F on O's site in amorphous InGaZnO4, at an O site originally bonded to Ga at 1.85 Å, Ga at 1.86 Å, Zn at 2.11 Å by DD-PBE0 (remark: a learned potential made the glass; not checked against measurements; one site in one model; includes a lasting rearrangement of the glass) -> Ec − ε(+/-) 0.38 eV
silanol-terminated SiO2 (α-cristobalite, (101) face) with 4.9 single ≡Si–OH sites per nm², C atom (in C4H11NSi; bonded to 3 H and N; one of 2 alike) of the adsorbed product of the step O-SiMe2(NMe2)* + H → O-SiMe(NMe2)(CH2)* + H2 (earlier: SiMe2(NMe2)2 binds at O-H and loses NMe2 as HNMe2), coverage 0.61 per nm² by HSE06 ΔSCF on r²SCAN+rVV10 geometries (remark: not checked against measurements; the product may have lower forms) -> carbon 1s core-level shift (CLS) vs. the C atom with 3 H and one N as nearest neighbours in the free SiMe2(NMe2)2 molecule 0.21 eV